Computed values

PBE0-D3(BJ)/SMD//B3LYP-D4 predicts that W-O bond breaking by HBr(aq) in WO3 modeled as a WO2(OH)-OWO2OH cluster (reactants plus 3 explicit H2O, preformed etchant complex conc. 1 M, incoming group attaches to the metal first) (remark: this method missed its lab check; the change with temperature is unreliable; the metal has fewer neighbors than in many solids, so may react far more easily than its film; the metal may hold too few waters; ωB97M-V's barriers on metals are below measured ones; forms with a further bridge, which can be much lower, were left out) has a log10(k_Eyring/s⁻¹) per bond at 80 °C with 1 mol/L pre-associated etchant of 5.4.
rev-vdW-DF2//r2SCAN+rVV10 gives the removal of one surface atom as NH3(g) on F/NH-terminated β-Si3N4(0001) (6.0 F/nm², 6.0 NH/nm²) after adsorption of 2.7 HF/nm² (in-plane supercell area: 1.50 nm2) (remark: not checked against measurements; a rebuilt layer, which a real surface needn't reach; an upper bound) a minimum removal energy over the sites sampled, any ligands coming from the surface of 1.06 eV.
r2SCAN+rVV10 gives SiMe3(NMe2) adsorbed on hydroxylated tetragonal SrTiO3(001), SrO-ended, with 3.3 OH that bridge two Sr and 3.3 lattice OH per nm² (adsorbed without dissociation, 0.83/nm²) (remark: the real surface's reconstruction is left out; the surface is metastable, as it has a lower form; a bond of the surface opens) a substrate deformation energy E_def,sub of 0.21 eV, an adsorbate strain energy (distortion/interaction analysis) of 0.17 eV, a ΔE_int of the deformed adsorbate and slab of -1.27 eV and a nonlocal correlation contribution to the adsorption energy (dispersion) of -0.54 eV.
r2SCAN+rVV10 gives the removal of one surface atom as SiCl4(g) on Cl-covered CoSi2(111), Si-Co-Si trilayer terminated (3.6 Cl per nm², starting from the bare surface) (in-plane supercell area: 1.10 nm2) (remark: not checked against measurements; an upper bound) a minimum removal energy over the sites sampled, any ligands coming from the surface of 3.44 eV.
r2SCAN+rVV10 predicts that the etch step F(g) → F (on the site's own Sn), with none of the surface's bonds parted (the first reaction of F• near the Sn-Si back bond of (*Si)2SnF2; once the site has reacted with 1 F2; Sn in place of the reacting Si atom) on Si(100)-(2×1):F with one F on each dimer atom (in-plane supercell area: 1.18 nm2) (remark: this method missed its lab check on barriers; a barrierless path may exist; another bond may react more easily; its electronic state is in doubt; semilocal DFT tends to lower or remove radicals' barriers; the etchant has already bound at the start; the saddle covers only part of the step; the saddle may be that of another motion) has a backward reaction barrier of 0.16 eV.
RPBE//rev-vdW-DF2 gives TiCl4/Al3Ti(110) (Al-terminated, Al precoverage 17.1 nm⁻²) (periodic surface cell of 1.4 square nanometres) (remark: the same calculation in rev-vdW-DF2 missed its lab check on clean surfaces; includes a transfer of charge that depends on the cell, and is probably overstated) an adsorption energy, with more negative values meaning stronger binding of 0.16 eV.
a mean-field microkinetic model on rev-vdW-DF2 (worse than guessing on published processes) gives CoAl grown by thermal ALD on Al/Co-terminated CoAl(110) with a Co(Cp)2 → Al(CH3)2Cl → H2 cycle (doses: 10 Pa for 2 s then 100 Pa for 10 s then 100 Pa for 10 s, with 5 s purges) (remark: this model missed its lab check; the model has no sink for the precursor's carbon, so any that stays limits growth; no growth of CoAl, with solid C favoured; that may be false, as this functional puts deposition too far uphill) a net Al growth per cycle at 300 °C of 0.0086 atoms/nm².
r²SCAN gives an O atom (bonded to 3 In; to 4 In without the defect; 3.34 Å from the defect) at two interstitial H from a split H2 (charge 0; as one H on metal and a hydroxyl; the metals nearest to either H are In at 1.8 Å, In at 2.6 Å, In at 2.6 Å, In at 2.6 Å and In at 2.7 Å) in amorphous phase of In-Ga-Zn-O with 4:1:1 cation stoichiometry (remark: not checked against measurements; a learned potential made the glass; with the core hole its sign may differ) an initial-state O 1s core-level binding energy shift relative to the O average in the defect-free film of -0.29 eV and an O 1s BE shift (initial state only, same atom, defective minus pristine) of -0.29 eV.
r²SCAN gives rhenium diffusion by exchange with a vacancy in AlTi2C (#194) (replacing aluminum, with an aluminum-site vacancy as its partner) (remark: not checked against measurements; activation energies built on it missed their lab check) a migration energy in the (001) plane of 0.86 eV and a peak energy of the highest impurity–vacancy exchange step, measured from the most strongly bound impurity–vacancy pair of 0.86 eV.
PBEsol on r2SCAN+rVV10 geometries gives a free-standing (100) film of 6 cation layers cut from polar orthorhombic (Pca21) ZrO2 (polar axis c, with 1 HCl taken up on each face per 26 Å² cell) (remark: not checked against measurements; the bare film is only metastable) a reaction energy per HCl taken up by the bare film (negative if exothermic) of -1.581 eV.
harmonic transition-state theory on r2SCAN+rVV10//rev-vdW-DF2 gives the surface reaction Al(C2H5)2Cl* → Al(C2H5)2* + Cl* over η2-CuAl(001) (Al/Cu termination, b < c < a setting) (remark: the same calculation in rev-vdW-DF2 missed its lab check on barriers) a log10 of the forward rate constant in s⁻¹ at 200 °C of 4.6, a log10 of the forward rate constant in s⁻¹ at 300 °C of 6.0, a log10 of the forward rate constant in s⁻¹ at 400 °C of 7.1, a log10 k_b (s⁻¹ per site, unit coverages) at 300 °C of 8.0 and a common logarithm of the reaction probability per molecule striking the surface from the gas at 300 °C of 0.0.
PBEsol on r2SCAN geometries gives Sb on Al's site in Ni2Al3 (P-3m1) (the lowest of the inequivalent sites) (remark: not checked against measurements) a solution energy of Sb relative to bulk Sb and bulk Al of 0.72 eV.
optB88-vdW on rev-vdW-DF2 geometries gives an ordered monolayer of the amine C4H11N (R-NH2 → RNH2*, R = butyl) on bare rutile GeO2(110) (2.8 molecules per nm², 1 per cell) (remark: this kind of calculation missed its lab check; sensitive to the slab's thickness; such changes were mostly too negative) a work function change upon coating (vacuum level shift, no band bending) of -2.81 eV.
r2SCAN with semicore states predicts that a Ga atom (bonded to 5 O at 1.85 to 2.06 Å) in amorphous Ga-Zn oxide (Ga:Zn = 1:2) (defect-free, quenched sample 5) (remark: such values missed their lab check; a learned potential made the glass) has a ⁷¹Ga C_Q of 13.1 MHz.
r²SCAN predicts that Al3Sc (Pm-3m) (L12 structure, in biaxial tension in (100), equal strains in the plane, free along its normal) (remark: not checked against measurements; approximate; only a few wavevectors were tested) has a Cauchy stress at the first lattice instability (elastic type) of 11.8 GPa and a nominal biaxial strain at the first lattice instability of 8.4 %.
rev-vdW-DF2//r2SCAN+rVV10 predicts that the ligand transfer F* + BFCl2 → Cl* + BF2Cl, which hands Cl to a top Li atom (originally bonded to 5 F) on LiF(100) surface (in-plane supercell area: 1.18 nm2) (remark: r2SCAN+rVV10 missed its lab check on barriers; a higher saddle may lie on the way; a lower path may exist; the saddle covers only a later part of the step; the saddle covers only part of the step) has a reverse barrier from the adsorbed products of 0.27 eV.
TASK predicts that Mg substituting for Ga near the pseudomorphic Al0.25Ga0.75N/GaN(0001) interface (4.0 Å into the Al0.25Ga0.75N from interface 1, the Ga face, (0001), of GaN against Al0.25Ga0.75N) (remark: one site in one model; shallow levels aren't counted) has an equilibrium defect charge state across the full band gap of GaN of -1 e.
LAK on r2SCAN geometries predicts that an O atom (bonded to 2 In and 3 Zn at 1.98 to 2.38 Å) in amorphous phase of In-Ga-Zn-O with 5:1:6 cation stoichiometry (defect-free, melt-quenched sample 6) (remark: such values missed their lab check; a learned potential made the glass) has an electric quadrupole coupling constant C_Q of the O-17 nucleus of 2.50 MHz.
r2SCAN-D4//ωB97X-D3(BJ) gives the gas-phase ligand exchange MoH2(EtCp)2 + Al(CH3)3 → MoH(EtCp)2(CH3) + AlH(CH3)2 (remark: not checked against measurements) an enthalpy of reaction at 298 K of 84.8 kJ/mol.
LDA on r2SCAN+rVV10 geometries predicts that a freestanding Hf0.5Zr0.5O2 membrane with (001) faces and 6 cation layers, derived from the polar oIII polymorph (Pca2_1) (P ∥ c, Hf/Zr layer-ordered, 1×2 supercell, passivated by 2 OH⁻ on the +P face and 2 H⁺ on the −P face, 1 Be_Hf + 1 V_O per 53 Å², dopants in the central layers) (remark: not checked against measurements; the doped film is only metastable; includes a rearrangement of a face; sensitive to the arrangement of H; its sign can depend on which middle layer the dopants took) has a change in vacuum-level offset upon doping (positive-polarization face minus negative-polarization face) of 0.66 eV.
PBEsol on rescaled r2SCAN geometries gives Ar at a vacancy trap on the Mo sublattice of AlMo3 (#223) (Ar in V_Mo (6 Mo, 4 Al nearby), solution energy with vacancy formation, μ_Ar = Ar gas, μ_Mo = elemental Mo) (remark: not checked against measurements) a solution energy E_sol excluding zero-point energy of 8.81 eV and a solution energy including r2SCAN zero-point energy of 8.85 eV.
optB88-vdW//rev-vdW-DF2 predicts that the reaction Ru(CH2CHCHCH2)(PhEt)* → Ru(cyclo[C(CH2CH2)CHCHCHCHCH])(CH2CHCHCH2)* + H* on Ru(10-15) precovered with 5.9 CO per nm² (1.69 nm² cell, PhEt: ethylbenzene) (remark: the same calculation in rev-vdW-DF2 missed its lab check on clean surfaces' barriers; an adsorbed state may be short-lived) has an E_a from the adsorbed reactant of 1.27 eV.
HSE06 on r2SCAN geometries gives an O atom (neighbours Ga at 1.85 Å (which has 4 O), Ga at 1.86 Å (4 O), Zn at 2.10 Å (3 O); 3.36 Å from the defect) at an O vacancy (charge 0; the missing O was bonded to 2 Ga and 1 Zn; nearest metals Ga at 1.6 Å, Zn at 1.7 Å, Ga at 2.8 Å, Zn at 3.0 Å and Ga at 3.2 Å) in amorphous Ga-Zn oxide (Ga:Zn = 1:1) (remark: such values missed their lab check; a learned potential made the glass) an electric quadrupole coupling constant C_Q of the O-17 nucleus of 5.90 MHz and an asymmetry parameter η of the electric field gradient tensor of 0.27.
optB88-vdW//rev-vdW-DF2 gives H loss from SiH3CH3* to give SiH2CH3* and H* on the Si-terminated (110) facet of Mo3Si already carrying 8.9 Si adatoms per nm² (periodic surface cell of 1.35 square nanometres) (remark: the same calculation in rev-vdW-DF2 missed its lab check on clean surfaces' barriers; the barrier may be too low, as DFT didn't follow the whole path) an E_a from the adsorbed reactant of 0.52 eV, a transition-state energy relative to the separately adsorbed products of 1.33 eV and an apparent activation barrier, referenced to the gas-phase reactant of 0.05 eV.